Cu₄Fe₃Ni (P-4m2) / DFT-r2SCAN / DOS near EF (about ±0.2 eV): 0.528 states/eV per atom / electron spin polarization in an energy window around EF: -54.27 % / maximum spin magnetic moment on a single atom: 2.945 μB
PtSn₄ (Ccce), -0.5% [100] uniaxial strain / rVV10 / DOS near EF (about ±0.2 eV): 0.329 states/eV per atom
BaRu₂SiP (I4mm), -3% [001] uniaxial strain / DFT (LDA) / DOS near EF (about ±0.2 eV): 0.364 states/eV per atom / strain energy Es: 3.634 meV per atom / uniaxial stress (tension positive): -2.075 GPa
CaAuSb (P6₃mc), (10-10) in-plane biaxial strain of +0.8% / DFT-PBEsol (remark: doubtful: the average over energy may be far from the value at the Fermi level itself, and can even change the other way) / DOS near EF (about ±0.2 eV): 0.056 states/eV per atom
Ti3Nb (Pmmn), +2.25% shear strain between [100] and [010] / DFT-PBEsol / DOS near EF (about ±0.2 eV): 1.295 states/eV per atom / strain energy Es: 0.724 meV per atom / σ_shear: 0.611 GPa
Sr₂ZrIrO₆ (C2/m), at 4 GPa / DFT-PBEsol / DOS near EF (about ±0.2 eV): 0.495 states/eV per atom / electron spin polarization in an energy window around EF: -23.03 % / maximum spin magnetic moment on a single atom: 0.315 μB
PtPd₃Ge₂Si₂ (P4mm) / DFT (LDA) / DOS near EF (about ±0.2 eV): 0.280 states/eV per atom
Sb₂STe₂ (Imm2), keeping the In₂STe₂ lattice / DFT-PBEsol / DOS near EF (about ±0.2 eV): 0.421 states/eV per atom
TaV₂Ge₂ (P4/mbm), +1% [100] uniaxial strain / DFT-r2SCAN / DOS near EF (about ±0.2 eV): 0.673 states/eV per atom / strain energy Es: -1.886 meV per atom / uniaxial stress (tension positive): -1.133 GPa
Ca₂ScPd₄Ge₃ (P-4m2) / SCAN+rVV10 / DOS near EF (about ±0.2 eV): 0.439 states/eV per atom
ZrWNbC₃ (P3m1) / mBEEF / DOS near EF (about ±0.2 eV): 0.338 states/eV per atom
Ta₅Cr₄ (I4/mmm), (110) in-plane biaxial strain of -3% / WC / DOS near EF (about ±0.2 eV): 0.792 states/eV per atom
Au4Ge (I4/m), on the lattice of Au4Sn / BEEF-vdW / DOS near EF (about ±0.2 eV): 0.423 states/eV per atom
Ti₅Sb (Cmmm) / mBEEF / DOS near EF (about ±0.2 eV): 1.110 states/eV per atom
CrV2CN2 (I4/mmm) / PBEsol+SOC (remark: not the ground state) / DOS near EF (about ±0.2 eV): 0.820 states/eV per atom / maximum spin magnetic moment on a single atom: 1.237 μB / highest atom-resolved orbital moment mL in absolute value: 0.019 μB
Ti₂CoMg (F-43m) / DFT-PBEsol / DOS near EF (about ±0.2 eV): 1.282 states/eV per atom / ⟨vF⟩: 1.785 10⁵ m/s / electron spin polarization in an energy window around EF: 71.39 %